HSE06 ΔSCF on r2SCAN+rVV10 geometries predicts that a surface Si atom (bonded to 3 Si, and to C of the adsorbate; 0.4 Å below the adsorbate-free surface's top heavy atom) beside intact adsorbed EtCOOH on p(2×2) asymmetric-dimer reconstruction of clean Si(100) (at a coverage of 0.85/nm²) has a binding energy E_b of the silicon 2p3/2 level with respect to the vacuum level of the surface without adsorbates (calibrated to one measured line) of 104.19 eV and a Si 2p3/2 binding energy shift relative to the substrate peak of -0.11 eV.